DFT results

Sr-doped polar orthorhombic Hf0.5Zr0.5O2 (Pca2₁) with Sr on 3.12% of cation sites and charge-compensating vacancies on 1.56% of O sites, (111)-oriented film, ε = -2% (biaxial), one Zr16Hf15SrO63 special quasirandom structure, monodomain, x1 along the long cell axis, x3 along P referenced to fluorite
functional: DFT-r2SCAN
remark: not checked against measurements
C44: 90 GPa
C55: 89 GPa
C66: 123 GPa

polar orthorhombic (Pca21) ZrO2 with In on 12.5% of the cation sites and Nb on 12.5% of the cation sites, stress-free, one quasi-random Zr24In4Nb4O64 cell, uniform polarization reversal with oxygen crossing the cation planes, through Pbcm
functional: DFT-PBEsol
remark: the same calculation in r2SCAN+rVV10 missed its lab check; real films switch at far lower fields
Ec,int from the path's maximum slope, forward direction: 15.0 MV/cm
intrinsic coercive field from max. dE/dP along the path, backward switching: 13.4 MV/cm

gaseous GeF(OH)3⁺, doublet, cation of: fluorotrihydroxygermane
functional: ωB97X-D3(BJ)
ZPVE: 1.182 eV
ω_min (harmonic): 148 1/cm
highest harmonic frequency: 3818 1/cm

tetragonal P42/nmc phase of HfO2 with La (6.25% of cation sites) and Y (6.25% of cation sites), charge-balanced by vacancies on 3.12% of the O sublattice, relaxed lattice parameters and positions (zero stress), one Hf28La2Y2O62 SQS, no configurational averaging
functional: DFT (LDA)
remark: the same calculation in r2SCAN+rVV10 missed its lab check; the tetragonal cell is distorted, and is tetragonal only on average
tr(ε^S)/3 (static, relative): 34.9
smallest eigenvalue of the static εr tensor at zero strain change: 22.6
intermediate principal component of the static permittivity tensor (clamped): 34.4
highest principal component of the static clamped-strain permittivity: 47.6

gas-phase reaction Al(CH3)3 + Si(NH2)4 → Al(NHSi(NH2)3)(CH3)2 + CH4, second reactant: a molecular model of an amino group; surface modeled: silicon nitride
functional: ωB97M-V//ωB97X-D3(BJ)
ratio of the Eckart tunneling-corrected to the uncorrected rate constant for the highest TS at 100 °C: 3.3
ratio of the Eckart tunneling-corrected to the uncorrected rate constant for the highest TS at 200 °C: 2.1
ratio of the Eckart tunneling-corrected to the uncorrected rate constant for the highest TS at 300 °C: 1.7
ratio of the Eckart tunneling-corrected to the uncorrected rate constant for the highest TS at 400 °C: 1.5

Zr5Sb3As (P63/mcm), r2SCAN structure
functional: r2SCAN+SOC + Boltzmann transport with a constant mean free path
remark: the same calculation in r2SCAN missed its lab check
Hall carrier concentration nH at 295 K (from the magnitude of the mean RH): 1.60 ×10²² cm⁻³
Hall mobility per nm of mean free path at 295 K: 2.02 cm²/(V s)

aqueous equilibrium [Fe(CN)5(H2O)]²⁻ + CN⁻ ⇌ [Fe(CN)6]³⁻ + H2O, ligand, in any protonation state: cyanide
functional: ωB97M-V/SMD//B3LYP-D4 with no outer waters
remark: this method missed its lab check; the method's mean absolute error on like measurements is 8.1 log units; a species' energy may be somewhat high, as it was relaxed in another filling of its open shell
binding constant expressed as log10 K at 25 °C: 11.7
standard Gibbs free energy of reaction at 25 °C: -66.9 kJ mol⁻¹

the gas-phase dissociative ionization e⁻ + BEt3 → BEt2⁺ + C2H5 + 2 e⁻
functional: r2SCAN-D4//ωB97X-D3(BJ)
remark: not checked against measurements
minimum energy thermochemically required for the reaction at 0 K: 9.85 eV

an antiparallel bilayer of SnS2 on GaS in AbbA CbA stacking, sites lettered from the bottom, anions in capitals, strained to a common lattice
functional: r2SCAN+rVV10
remark: not checked against measurements
E − E(AbbA BaC): 1.13 meV per unit cell
interlayer gap Δz between the interfacial atomic planes: 3.127 angstrom
electrostatic potential of the top vacuum region relative to the bottom one: -15.4 mV
interlayer shear mode (SM) frequency for rigid layers: 17.0 1/cm
interlayer breathing frequency ωLB in the rigid-layer model: 30.1 1/cm
bottom-to-top interlayer electron transfer Δn: 0.64 ×10¹² cm⁻²

bare tungsten(110), reaction HfCp(NMe2)3 → Hf(C5H5)(NMe2)2* + NMe2* (HfCp(NMe2)3 = (cyclopentadienyl)tris(dimethylamido)hafnium) at a full inhibitor layer of butanoic acid (bound by nPrCOOH → C4H7O* + O* + ½ H2; 4.0 per nm²), 1.48 nm² supercell, gas pressure 10 Pa
functional: transition-state theory on optB88-vdW//r2SCAN+rVV10
remark: not checked against measurements; from a constrained structure, not a true saddle; the final products' energy is unknown; with estimated vibrations
log10 of the net rate per site in s⁻¹ at 150 °C, ignoring competing reactions: -32.1
log10 of the net rate per site in s⁻¹ at 250 °C, ignoring competing reactions: -27.2
log10 of the net rate per site in s⁻¹ at 350 °C, ignoring competing reactions: -24.0

β-Si3N4(0001) with 6.0 OH and 6.0 NH per nm², RuO4 adsorbed, 1.50 nm² cell
functional: transition-state theory on r2SCAN+rVV10
remark: not checked against measurements; the slab has a lower form
Arrhenius parameter Ea of molecular desorption at 250 °C: 0.38 eV
log10 of the attempt frequency for molecular desorption in s⁻¹ at 250 °C: 15.4
log10[k_des,mol (s⁻¹)] at 150 °C: 10.8
log10[k_des,mol (s⁻¹)] at 250 °C: 11.7
log10[k_des,mol (s⁻¹)] at 350 °C: 12.3
log10[k_des,mol (s⁻¹)] at 450 °C: 12.7

interstitial N at the coherent interface of C54 TiSi2(001) with O-terminated α-quartz SiO2(0001), one solute per 0.59 nm² of interface, 1:1 surface-cell match, rotation angle 0.1°, SiO2 under -2.9% and -3.4% in-plane strain, a shortest, c longest
functional: RPBE
remark: not checked against measurements; an idealized interface, with no sites tried inside the SiO2
ΔE_seg for the preferred segregation site, vs an interstitial site in bulk TiSi2 (<0 = bound): -2.26 eV

gaseous TaH2F2⁻, singlet, anion of: difluorodihydridotantalum
functional: ωB97X-D3(BJ)
remark: a ground state's spin is unsure
ZPVE: 0.418 eV
ω_min (harmonic): 127 1/cm
highest harmonic frequency: 1723 1/cm

AlH3Cl* → AlH2Cl* + H* on the Al-terminated RuAl(100) surface
functional: rev-vdW-DF2
remark: this method missed its lab check
activation barrier relative to the adsorbed reactant: 0.99 eV

amorphous In-Ga-O with In:Ga = 3:1, Ga atom (bonded to 4 O at 1.78 to 1.88 Å), defect-free, melt-quenched sample 3
functional: HSE06 on r2SCAN geometries
remark: such values missed their lab check; a learned potential made the glass; the sign means little, as η is near 1
NQCC C_Q for Ga-71: 19.0 MHz

Al0.67Sc0.33N, layered hexagonal, buckling suppressed by constraint, La dopant on 16.7% of cation sites, lattice-matched in plane to wurtzite (0001), biaxially strained by -1%, one SQS supercell (Al24Sc16La8N48)
functional: r2SCAN+rVV10
remark: not checked against measurements
ΔE relative to the wurtzite film: 293.9 meV per formula unit

Ru adatom on Ru(0001) at a B step with a triangular microfacet and Zn at every third edge site
functional: transition-state theory on PBEsol
remark: the same calculation in r2SCAN+rVV10 missed its lab check on barriers; functionals disagree on its spin; the added element's arrangement is assumed; the prefactor is assumed, and may be tenfold off
step-down rate per path via exchange with a step-edge atom at 25 °C: 1e+09 s⁻¹
step-down rate per path via exchange with a step-edge atom at 100 °C: 5.3e+09 s⁻¹
step-down rate per path via exchange with a step-edge atom at 250 °C: 3.3e+10 s⁻¹
step-down rate per path via exchange with a step-edge atom at 400 °C: 9.3e+10 s⁻¹

C40 TaSi2(0001)/F/C40 TaSi2(0001) junction with 6.7 F atoms/nm², layers listed bottom to top, close-packed directions aligned
functional: LAK + Landauer transport
remark: the same calculation in r2SCAN missed its lab check on sharp joins of pure metals; an idealized interface
resistance-area product: 5.61 fΩ m²
1 − T̄ (T̄ = mean electron transmission probability): 65.6 %
Landauer conductance per unit area: 0.1169 ×10¹⁵ S/m²

loss of a C atom from CCHCH2CCCHCHC* to the Ir(111) surface, leaving CHCHCCCH2CHC* + C*
functional: rev-vdW-DF2
remark: this method missed its lab check
activation barrier relative to the adsorbed reactant: 1.76 eV

gas-phase reaction AlH2(NHtBu) → AlH + tBuNH2
functional: CCSD(T)//PBE0-D3(BJ)
remark: not checked against measurements
reaction enthalpy at 298 K: 209.8 kJ mol⁻¹

Ti2GaN (P63/mmc), r2SCAN structure
functional: r2SCAN+SOC + Boltzmann transport with a constant mean free path
remark: the same calculation in r2SCAN missed its lab check
ordinary low-field Hall coefficient RH for B ∥ a at 295 K (negative for electrons): -2.76 ×10⁻¹⁰ m³/C
low-field ordinary RH (295 K, H ∥ c): -3.65 ×10⁻¹⁰ m³/C
orientation-averaged normal Hall coefficient at 295 K (low field, negative for n-type conduction): -3.06 ×10⁻¹⁰ m³/C

CH3C(O)O adsorbed on the Cu(111) surface
functional: optB88-vdW//rev-vdW-DF2
remark: the same calculation in rev-vdW-DF2 missed its lab check
E_f [CH4(g)/H2O(g)/H2(g) reference]: 1.54 eV

H/NiSi(111) (Ni/Si termination, Si precoverage 13.0 nm⁻²), 1.16 nm² of surface per periodic cell
functional: rev-vdW-DF2
total net Bader charge summed over the adsorbate atoms: -0.63 e
Δφ on adsorption: -0.05 eV
highest-frequency harmonic mode of the adsorbate: 2027 1/cm

amorphous In-Ga-Zn oxide (In:Ga:Zn = 5:1:3), In atom (bonded to 6 O; 3.25 Å from the defect) at an O vacancy (charge +2; the missing O was bonded to 2 In and 1 Zn; nearest metals Zn at 2.2 Å, In at 2.3 Å, In at 2.7 Å, Zn at 3.2 Å and In at 3.3 Å)
functional: LAK on r2SCAN geometries
remark: such values missed their lab check, which had only other elements; a learned potential made the glass
¹¹⁵In C_Q: 87 MHz